Simulation summary

Crystal & Space group & System & Method & Result \\
\hline
rhombohedral PbGeTe₂ & No. 160 & - & DFT-r2SCAN & bulk modulus 33 GPa \\
triclinic Cs₅TlSc₂B₄O₁₂(101) surface & No. 1 & - & DFT-r2SCAN & surface energy 0.25 J/m² \\
tetragonal NiCr₂O₇ (nickel chromium oxide) & No. 88 & - & r2SCAN+U & shear modulus 14 GPa; Young's modulus 36 GPa \\
hexagonal SrIn₂P₂ (strontium indium phosphide) & No. 194 & temperature: 300 & Boltzmann equation in PET-MAD, on a structure that the potential relaxed and DFT didn't & mean lattice thermal conductivity at 300 K by the Boltzmann equation in a learned potential 6.61 W/(m K); lattice thermal conductivity in its best direction at 300 K by the Boltzmann equation in a learned potential 7.27 W/(m K); lattice thermal conductivity in its worst direction at 300 K by the Boltzmann equation in a learned potential 5.30 W/(m K); ratio of the best direction's lattice thermal conductivity to the worst's at 300 K by the Boltzmann equation in a learned potential 1.37; mean lattice thermal conductivity with one isotope of each element at 300 K by the Boltzmann equation in a learned potential 6.64 W/(m K); mean width of the phonons, as a share of their frequency, at 300 K by the Boltzmann equation in a learned potential 1.23 % \\